Calculated properties

| compound | space group | system | theory | remark | result |
|---|---|---|---|---|---|
| H interstitial near the interface between HfO2/SiO2 and Si0.75Ge0.25(001) strained to Si | - | 0.0 Å into the Si0.75Ge0.25 from interface 1, the upper (001) face of Si0.75Ge0.25 against SiO2, bonded to 1 Ge + 1 Si at charge +1, bonded to 1 Si at charge -1, Fermi level at the VBM of Si0.75Ge0.25, against H2 molecules | r2SCAN | one site in one model; not checked against measurements | formation energy (charge +1) 0.64 eV; formation energy (charge 0) 0.89 eV; formation energy (charge -1) 1.36 eV |
| polar orthorhombic (Pca21) HfO2 with Sr on 6.25% of the cation sites and compensating vacancies on 3.12% of the O sites, with the dopants filling adjacent cation planes in turn, normal to the polar phase's c axis | - | stress-free, Hf30Sr2O62 cell, uniform polarization reversal with oxygen crossing the cation planes, through Pbcm | LDA | not checked against measurements | switching barrier 155.0 meV per formula unit; energy of the reversed state relative to the start, with the dopants left in place -0.1 meV per formula unit; spontaneous polarization (half the charge switched along c) 59.8 μC/cm² |
| ruthenium monosilicide (RuSi) | No. 221 | interstitial Ti | optB86b-vdW on r2SCAN geometries | not checked against measurements; it pushes an atom of Si off its site | solution energy (against bulk Ti) 5.13 eV |
| TiSi2O6 with an amorphous structure | - | one He atom | PBE0-D3(BJ) on r2SCAN+rVV10 geometries | not checked against measurements; a learned potential made the glass; in some cells counted from a lower form of the glass | solution energy at the lowest site (from the free gas, negative if bound, median over 5 cells) -0.06 eV |
| fluorinated monoclinic HfO2(001), with 7.6 bridging F per nm² | - | surface Hf atom (bonded to 3 O and 2 F, and to F of the adsorbate; 1.2 Å below the adsorbate-free surface's top heavy atom) beside reacted NF3 (split into NO (with O from the slab, with no bond to the surface) and 3 × F (on Hf)), coverage 0.95 per nm² | HSE06 ΔSCF on r2SCAN+rVV10 geometries | its lab check passed, but had no case like this; one of several forms of this termination; the surface is metastable, as it has a lower form; other products may be lower; less sure for a transition metal in a compound | core-level Hf 4f7/2 binding-energy shift (relative to the substrate's own line) 1.07 eV |
| SiO2(0001) (α-quartz, 9.7 geminal silanols/nm²) | - | C atom (in a molecule with no bond to the surface; bonded to 3 H and C) of intact adsorbed acetic acid, adsorbate coverage of 0.70 per nm² | r2SCAN+rVV10 | - | bond length C-H 1.09 Å; bond length C-C 1.49 Å; height above the adsorbate-free surface's top heavy atom 2.9 Å |
| copper (Cu) | No. 225 | substitutional Ni-S pair (both on Cu sites), supercell with 108 lattice sites | PBEsol on rescaled r2SCAN geometries | the same calculation in r2SCAN missed its lab check on indium's pairs in Cu and Ag | binding energy (of the most stable configuration found, positive if they attract) 0.121 eV |
| heterostructure of SiO2 on 4H-SiC with (1-100) substrate orientation | - | C atom (bonded to 1 O at 1.52 Å and 3 Si at 1.89 to 1.93 Å; 2.1 Å from the defect's centre; 0.3 Å into the 4H-SiC from the interface) at interstitial H (charge +1; 1.3 Å into the amorphous SiO2 from the interface) in a stack | HSE06 | one small model of the interface | intrinsic-atomic-orbital (IAO) charge of C (ground state) -0.62 e |
| 4H-silicon carbide | No. 186 | substitutional vanadium on the Si site next to interstitial H, 4H polytype, charge 0, spin 1, on the quasi-cubic site of Si, about Cs symmetry, nucleus: V with 1 H at 1.74 Å and 5 C at 1.97 to 2.54 Å, part of the defect and with the most spin | r2SCAN on HSE06 geometries | not checked against measurements | quadrupole coupling eQVzz/h of ⁵¹V -5.53 MHz |
| CuAu-I ordered InGaAs2 | P-4m2 | Os on Ga's site, an ordered alloy, in its lowest form at each charge | r2SCAN | not checked against measurements | lowest principal value of the elastic dipole (positive if it expands the crystal) (charge +1, Fermi level at the valence band top) -2.1 eV; middle principal value of the elastic dipole (positive if it expands the crystal) (charge +1, Fermi level at the valence band top) 0.1 eV; highest principal value of the elastic dipole (positive if it expands the crystal) (charge +1, Fermi level at the valence band top) 0.1 eV |
| amorphous SiOCN with 11% H and one added Ir atom | - | in charge state 0, mean value across supercells | DD-PBE0 on r2SCAN geometries | not checked against measurements; the glass is a bond-switching model; a lower path may be missing | barrier to migrate 10 Å from its lowest site 3.35 eV |
| amorphous InGaZnO4 with 6.9 OH per nm² | - | band of the bend of OH bonded to two Zn (mixed with the bend of OH bonded to Ga; the higher in wavenumber of 2 such; one mode per cell) at the reacting site after the step O-H* + O-ZnEt* → (O)2Zn* + C2H6 (earlier: ZnEt2 binds at O-H and loses Et as C2H6), 1.2 nm² cell | PBEsol | not checked against measurements; one small patch, and a learned potential made the glass; the product may have lower forms; rough, from few k-points | infrared intensity (per cell, summed over both in-plane directions) 160 km/mol |
| BN | F-43m | Zn on B's site, charge 0, spin 1/2, about C3v symmetry, nucleus: N with 4 B at 1.56 to 1.57 Å, 2.38 Å from the atom with the most spin, mean of 3 alike | HSE06 | - | principal ¹⁴N hyperfine value (smallest in size) 1.86 MHz; principal ¹⁴N hyperfine value (middle in size) 1.92 MHz; principal ¹⁴N hyperfine value (largest in size) 12.2 MHz; core-polarization part of the isotropic ¹⁴N hyperfine coupling -3.32 MHz |
| amorphous In-Zn oxide (In:Zn = 1:5) | - | O atom (neighbours Zn at 1.94 Å (which has 4 O), Zn at 1.96 Å (4 O), Zn at 2.00 Å (4 O), In at 2.20 Å (6 O)), defect-free, quenched sample 1, 1 eV broadening, energy scale calibrated to ZnO's measured peak | r2SCAN with a full core hole | not checked against measurements; a learned potential made the glass | peak cross-section of the O K-edge absorption (1st of 2 peaks) 1.15 Mb; peak cross-section of the O K-edge absorption (2nd of 2 peaks) 0.34 Mb |
| aqueous Ge-H bond oxidation of GeH3-H by H2O2 (with NH3) | - | 3 additional explicit water molecules, 1 M preassociated etchant, single-step oxidation | r2SCAN-D4/SMD//B3LYP-D4 | this method missed its lab check; B3LYP-D4 and ωB97M-V disagree, so the saddle may be misplaced; ωB97M-V's barriers for Ge and SiGe are far above those from measured etch rates | Gibbs energy barrier at 25 °C (largest rise from the reactants or any minimum reached first) 97.8 kJ/mol; log10 of the Eyring rate per bond in s⁻¹ (25 °C, 1 mol/L of preassociated etchant) -4.3 |
| NH4⁺-assisted Si–Ge cleavage by aqueous HF2⁻ in the SiH(GeH3)2-GeH3 model of SiGe | - | 3 extra explicit H2O, [preassociated etchant] = 1 M, associative mechanism | ωB97M-V/SMD//B3LYP-D4 | this method missed its lab check | Gibbs energy of the reactant complex relative to the separated reactants (25 °C) 24.4 kJ/mol; Gibbs energy of the first transition state relative to the separated reactants (Si-F forms and 2 H transfers, 25 °C) 75.8 kJ/mol; Gibbs energy of the first intermediate relative to the separated reactants (adduct, 25 °C) 67.0 kJ/mol; Gibbs energy of the second intermediate relative to the separated reactants (with the bond broken and a new group on the center, 25 °C) 95.1 kJ/mol; Gibbs energy of the third transition state relative to the separated reactants (H transfer, 25 °C) 95.8 kJ/mol; Gibbs energy of the product complex relative to the separated reactants (25 °C) -36.8 kJ/mol |
| alpha-arsenic tritelluride | No. 12 | substitutional Ni on the As site, 4i Wyckoff site, 6 Te neighbours, mean distance 2.88 Å | r2SCAN+rVV10 | - | Bader charge of the Ni atom (defect charge +1) 0.19 e; Bader charge of the Ni atom (defect charge 0) 0.25 e |
| pristine Ta(110) | - | Pt atom (in C8H13Pt; bonded to 3 C, and to 4 Ta of the surface) of reacted Pt(MeCp)Me3 (split into C8H13Pt (on Ta) and CH3 (on Ta)), adsorbate coverage of 0.81 per nm² | r2SCAN+rVV10 | other products may be lower | shortest bond length Pt-C 2.14 Å; longest bond length Pt-C 2.16 Å; shortest bond length Pt-Ta (to the surface) 2.65 Å; longest bond length Pt-Ta (to the surface) 3.27 Å; height above the adsorbate-free surface's top heavy atom 2.1 Å |
| pentamolybdenum trisilicide (Mo5Si3) | No. 140 | W5Si3 prototype, [100] tensile loading, all other stresses zero | r2SCAN | - | lowest phonon frequency (of the zone-centre optical modes, negative if imaginary, at 15% tensile strain) 1.70 THz |
| amorphous InGaZnO_x (In/Ga/Zn molar ratio 2/3/1) | - | Ga atom (bonded to 5 O; 3.95 Å from the defect) at interstitial H (charge -1; as a hydroxyl; nearest metals Ga at 2.3 Å, Zn at 2.5 Å, In at 2.6 Å, Ga at 3.1 Å and In at 3.1 Å) | r2SCAN | not checked against measurements; a learned potential made the glass; metals trap two of the electrons, and in HSE06 such forms are almost never as stable as charge +1; includes a lasting rearrangement of the glass; without the cell's charged background, about 0.2 eV higher per unit of positive charge; with the core hole its sign may differ | initial-state Ga 1s binding-energy shift (relative to its element's mean in the defect-free film) 0.18 eV; initial-state Ga 1s binding-energy shift (relative to the same atom without the defect) 0.25 eV |
| AlN in the flat-layer P6_3/mmc-type hexagonal structure (planarity imposed), with Ga on 4.17% and Lu on 4.17% of cation sites | - | zero external stress, random alloy modelled by one Al44Ga2Lu2N48 SQS | r2SCAN+rVV10 | the same calculation in HSE06 missed its lab check | computed band gap (counting any defect levels) 3.58 eV |
| added Pt atom in a-Al2O3 | - | charge q = +1, E_F − E_VBM = E_g/2, mean of the per-cell minimum-energy sites | PBEsol on r2SCAN geometries | not checked against measurements; a learned potential made the glass | solution energy (against bulk Pt) 3.46 eV; solution energy (against a free Pt atom) -2.95 eV |
| reconstructed bare β-Si3N4(0001) | - | one impact of a neutral 50 eV Ar atom, incident at 75° from the normal, on a line that passes 0.98 Å from N at the top and 1.38 Å from Si 0.6 Å below the top, slab at 0 K | r2SCAN molecular dynamics | not checked against measurements; one trajectory, not a mean | number of the slab's bonds left broken 0.00 |
| copper(I) oxide (Cu2O) | No. 224 | substitutional Na on the Cu site next to a Cu vacancy, charge -1, atom: Cu with 2 O at 1.83 to 1.86 Å, 2.9 Å from the defect | PBEsol ΔSCF on r2SCAN geometries | such values missed their lab check, which had only other elements | core-level Cu 2p binding-energy shift (relative to the perfect crystal) -0.53 eV |